| Formula | Space group | Theory | Density of states within about 0.2 eV of the Fermi energy [states/eV per atom] |
|---|---|---|---|
| Y4Sb3Te | Pmm2 | GGA-PBEsol | 0.357 |
| Ti4HfSiN2 | P-6m2 | vdW-DF3-opt2 | 0.661 |